DFT results

* C8H7AsO2 (P21): r2SCAN+D3(BJ) mean electron mass 2.75 electron masses
* CCl2Se4 (Pna21): r2SCAN+D3(BJ) (remark: doubtful: it relaxed to a cell whose proportions differ from the given one's by over 8%) mean electron mass 0.60 electron masses
* SrTaNO2 (Pmc21), +2% uniaxial strain along [010], other dimensions held: DFT-r2SCAN mean electron mass 0.73 electron masses
* Cu2GaAlO4 (P-3m1), ε_biax = +1.6% in the (0001) plane: revTPSS mean electron mass 0.52 electron masses
* InGa6P4As3 (R3m): DFT-HSE06 mean electron mass 0.10 electron masses
* CsRb2CoO4 (I-4m2): DFT-r2SCAN (remark: doubtful) mean electron mass 2.81 electron masses
* PdPtSe2O6 (P-1): rMGGAC mean electron mass 1.55 electron masses
* CsRbCdFeH6 (P3m1): DFT-r2SCAN mean electron mass 1.47 electron masses
* C5Cl3MnO5Sn (P2_1/c), ε_biax = +1% in the (001) plane: DFT-HSE06 mean electron mass 1.75 electron masses
* Cu4CdHgCl8 (Amm2), on the lattice of Cu4CdHgBr8: DFT (LDA) mean electron mass 0.30 electron masses
* SrSn3Ti4O12 (Amm2): SG4 (remark: doubtful) mean electron mass 1.23 electron masses
* 51R-silicon carbide (R3m), +3.6% strain along [0001], no Poisson relaxation: DFT-r2SCAN (remark: doubtful: the result may have an error that comes from the set-up or the analysis) mean electron mass 0.60 electron masses [experimental value: unstrained SiC (α, wurtzite, P63mc): electron mass 0.6 m_e]
* CaLaAuSSe2 (Cmcm), at 4 GPa: DFT-PBEsol (remark: doubtful) mean electron mass 0.24 electron masses
* GeH3BrClF (Pnma): HSE06+D3(BJ) (remark: doubtful) mean electron mass 2.17 electron masses
* La2Te2S (R-3m), ε_biax = +1.5% in the (0001) plane: HSE06+D3 mean electron mass 0.58 electron masses
* M-type LuTaO4 (C2/c), -1% biaxial strain in the (001) plane: SOGGA11 mean electron mass 1.62 electron masses
* stannite-type CuMn2InSe4 (I-42m): DFT (LDA) mean electron mass 0.17 electron masses
* NaGeBiTe3 (P3m1), -1% axial strain in the [0001] direction: SCAN mean electron mass 0.19 electron masses
* Mg2CuAs2O8 (P-1): MS-B86bl (remark: doubtful) mean electron mass 5.91 electron masses
* Sn4S2SeTe (R3m): DFT-r2SCAN (remark: doubtful: the gap is so narrow that the bands may be inverted) mean electron mass 0.14 electron masses
* Na4CuBr5 (R3m): DFT (LDA) mean electron mass 0.33 electron masses
* antimony trioxide (P2_1/m), at p = 6 GPa: r2SCAN+D3(BJ) mean electron mass 0.58 electron masses
* C2I4O2Pt2 (C2/c), ε_biax = -1.5% in the (001) plane: rVV10 (remark: doubtful: the result may have an error that comes from the set-up or the analysis) mean electron mass 1.98 electron masses
* CsKTeSe (P3m1): SCAN mean electron mass 0.37 electron masses